r2SCAN+rVV10 predicts that NbW$_3$S$_3$Se$_5$ (#8) has a density of states within about 0.4 eV of the Fermi level of 0.284 states/eV per atom. GGA-PBEsol predicts that U$_3$Pt$_3$Sn$_4$ (#220) (remark: not the ground state) has a density of states within about 0.4 eV of the Fermi level of 2.107 states/eV per atom, a spin polarisation near the Fermi level of 46.12 % and a largest spin moment on one atom of 0.930 μB. r²SCAN predicts that indium substituting for tin in ζ-Cu$_{10}$Sn$_3$ (#176) (1 out of 6) (remark: doubtful) has a density of states within about 0.4 eV of the Fermi level of 0.215 states/eV per atom. BEEF-vdW gives indium substituting for gold (5-fold site) in La$_2$PdAu$_3$Ge$_4$ (#99) (1 out of 12) a density of states within about 0.4 eV of the Fermi level of 0.399 states/eV per atom.